First-principles data

| Compound | Symmetry | Method | Atomic volume [Å3/atom] |
|---|---|---|---|
| C3 Ge3 Si5 Zr1 | P3m1 | DFT (PBE) | 17 |